DFT results

cubic Cd₂MoSiO₆ (Fm3̄m, #225) was studied in GGA-PBEsol, where its average volume per atom equals 11 A^3/atom. Within GGA-PBEsol, a two-dimensional (2D) nanosheet of BiAsS₃ is found to have a computed min. direct gap of 1.427 eV. tetragonal BaAg₂GeS₄ (I4̄2m, #121) (+2% biaxial strain in the (001) plane) was studied in GGA-PBEsol (remark: doubtful: the gap is so narrow that the bands may be inverted), where its me* equals 0.19 m_0. Within r²SCAN, rhombohedral NaErS₂ (R3̄m, #166) is found to have a largest atomic spin magnetic moment of 2.919 μ_B.